Simulation summary

r²SCAN+rVV10 gives LiPS₄Tl₂ [Fddd, no. 70] an energy above hull of 57 meV/atom, a cohesive energy of 3.42 eV/atom, a density of 4.79 g/cm³ and a formation energy with spin-orbit coupling of -0.603 eV/atom. r²SCAN gives SrAu10Bi [Pmmm] a permittivity at 633 nm (ε1) of -8.8 and a permittivity at 633 nm (ε2) of 15. r²SCAN predicts that CdMoO₆Ra₂ [Fm3̄m, no. 225] has a distance to the next valence band of 0.00 eV. r²SCAN gives YZr2In [Cmcm] a width of hyperbolic range of 0.00 eV and a mean interband ε2 from 800 to 2500 nm of 40. r²SCAN gives SbScV [Pnma, no. 62] a volume of 20.3 Å³/atom. r²SCAN gives cobalt digermanide [I4/mcm, no. 140] a nearest neighbours (Co–Ge) of 2.49 Å. r²SCAN+rVV10 predicts that NiPS₄ [P1̄, no. 2] has a field gradient Vzz (P) of -1.31 ×10²¹ V/m² and a field gradient's asymmetry (P) of 0.40. r²SCAN+U predicts that HoMoO₆Sr₂ [P2₁/c, no. 14] has an electron mass (along b) of 0.70 m_e and an electron mass (along a) of 0.91 m_e.